Crystal & Symmetry & System & Method & Remark & Result \\
\hline
Rb2MnCl5Br & I4mm & - & optB88-vdW & - & magnetic moment 0.33 μB per atom \\
beta-silver cadmium iodide & I$\bar{4}$2m, No. 121 & biaxial ε$_∥$ = +1.2%, (100) plane & HSE & - & computed energy gap 2.93 eV \\
RuPb & Pm$\bar{3}$m, No. 221 & - & r2SCAN+SOC & - & mean atomic volume 18.1 Å³/atom \\
NaMgBN2 & I-4m2 & -0.75% uniaxial strain along [001] & r²SCAN & - & static dielectric constant ε$_0$ 5.7 \\
LaPd$_4$Zn & Cmmm, No. 65 & biaxial ε$_∥$ = -4.5%, (100) plane & GGA-PBEsol & without LO-TO splitting & highest optical phonon frequency at Γ 285 cm^-1 \\
La$_2$SrIn & P4/mmm, No. 123 & - & DFT-LDA & doubtful & density of states within about 0.2 eV of the Fermi energy 1.624 states/eV per atom \\
Cd$_3$Hg$_2$SeTe$_4$ & R3m, No. 160 & biaxial ε$_∥$ = -1.6%, (10$\bar{1}$0) plane & SevenNet-0 (machine-learned potential) & - & mean atomic volume 34.9 Å³/atom \\
Hf$_3$C$_2$F & P$\bar{3}$m1, No. 164 & - & GGA-PBEsol & - & formation energy -1.27 eV atom⁻¹ \\